DFT-PBE run on Sc3GaGe (Pm-3m, no. 221) finished: E_f = -0.18 eV/atom
DFT-r2SCAN run on WMo2C3 (P-6m2), +2% uniaxial strain along [1-100], other dimensions held finished: electronic density of states near the Fermi level (within about 0.2 eV) = 0.190 states/eV per atom, strain energy Es = 8.528 meV per atom, stress along the uniaxial loading direction (positive for tension) = 12.93 GPa